DFT results

F/a-Al2O3 at 7.2 F atoms nm⁻², surface Al atom (bonded to F and 3 O; 1.6 Å below the adsorbate-free surface's top heavy atom) beside intact adsorbed AlEt3, surface coverage 0.90 nm⁻² by r2SCAN ΔSCF on r2SCAN+rVV10 geometries (remark: its lab check passed, but had no case like this; one small patch, and a learned potential made the glass; the surface is metastable, as it has a lower form; partly dissociated, with a bond stretched by over 18%; a bond of the surface opens) => Al 2p3/2 CLS relative to the substrate component -0.08 eV, Al 2p3/2 BE shift from the substrate line (initial-state part only) -0.43 eV, Al 2p3/2 XPS shift due to final-state effects, measured from the substrate's own peak 0.35 eV